DFT results

Mo(OH)3 (R3c) / r2SCAN+U+rVV10 / largest atomic moment: 1.78 μB / magnetisation: 0.00 T / lead of parallel spins over the best other order: -4 meV per magnetic atom
LiV₄O₅ (P1̄) / r2SCAN+U / largest atomic moment: 2.00 μB / magnetisation: 0.00 T / size of the spin polarisation at Fermi level: 0.0 % / lead of parallel spins over the best other order: -246 meV per magnetic atom
AcMnO₃ (Imma) / r2SCAN+U / largest atomic moment: 3.54 μB / magnetisation: 0.74 T / size of the spin polarisation at Fermi level: 100 % / lead of parallel spins over the best other order: 61 meV per magnetic atom
K₂MnTiBr₆ (Pmc2₁) / r2SCAN+U+rVV10 (remark: the magnetic order is undecided) / largest atomic moment: 4.53 μB
MoO(PO₄) (P4/n) / r2SCAN+rVV10 / largest atomic moment: 0.40 μB / magnetisation: 0.00 T / lead of parallel spins over the best other order: -1 meV per magnetic atom
BaCdCo2O5 (P4/mmm) / r2SCAN+U+rVV10 / largest atomic moment: 2.55 μB / magnetisation: 0.00 T / size of the spin polarisation at Fermi level: 0.0 % / lead of parallel spins over the best other order: -57.4 meV per magnetic atom
RbMnH₃ (P6₃/mmc) / r2SCAN+rVV10 / largest atomic moment: 3.64 μB / magnetisation: 0.00 T / lead of parallel spins over the best other order: -159 meV per magnetic atom
BaMnAs₂ (Imm2) / r²SCAN / largest atomic moment: 3.96 μB / magnetisation: 0.00 T / lead of parallel spins over the best other order: -446 meV per magnetic atom
CdMnSe₂ (Pna2₁) / r2SCAN+rVV10 / largest atomic moment: 4.24 μB / magnetisation: 0.00 T / lead of parallel spins over the best other order: -78 meV per magnetic atom
GdHCl (R3̄m) / r2SCAN+rVV10 / largest atomic moment: 6.90 μB / magnetisation: 0.00 T / size of the spin polarisation at Fermi level: 0.0 % / lead of parallel spins over the best other order: -25 meV per magnetic atom
Ba₂Mn₂CuGaP₄ (P4₂/nmc) / r²SCAN / largest atomic moment: 3.66 μB / magnetisation: 0.00 T / size of the spin polarisation at Fermi level: 0.0 % / lead of parallel spins over the best other order: -505 meV per magnetic atom
ZnMnS₂ (P4̄m2) / r²SCAN / largest atomic moment: 4.11 μB / magnetisation: 0.00 T / lead of parallel spins over the best other order: -178 meV per magnetic atom